crystal; space group; case; method; remark; relative change in volume ΔV/V0 [%]
C40H60N2O6; P-1; at 1 GPa; rVV10; doubtful; -5.886